Calculated properties

With r²SCAN+rVV10, we obtain for the reaction HfCl4 → HfCl3* + Cl* at a full inhibitor layer of (dimethylamino)trimethylsilane (bound by SiMe3(NMe2) → SiC5H14N* + ½ H2; 1.8 per nm²), less one molecule per cell, on bare Pt(111) surface (1.67 nm² supercell) (remark: an unconfirmed saddle) a Bader charge of the reacting Pt atom at the transition state of 0.12 e, a Bader charge of the reacting Hf atom at the transition state of 2.28 e and a Bader charge of the reacting Cl atom at the transition state of -0.45 e.